compound	symmetry	case	method	DOS near E_F (about ±0.2 eV) [states/eV per atom]	average Fermi velocity [10⁵ m/s]
Bi	P4/nmm	at 1.5 GPa	GGA-PBE	0.575	13.25
TiMoCSi	R3m	-	r²SCAN	0.735	3.547